Sc3Ag2In (P4/mmm); r²SCAN; Sc 3d partial density of states at the Fermi level per eV per Sc atom: 1.05; Ag 4d partial density of states at the Fermi level per eV per Ag atom: 0.072; In 5s partial density of states at the Fermi level per eV per In atom: 0.022; In 5p partial density of states at the Fermi level per eV per In atom: 0.23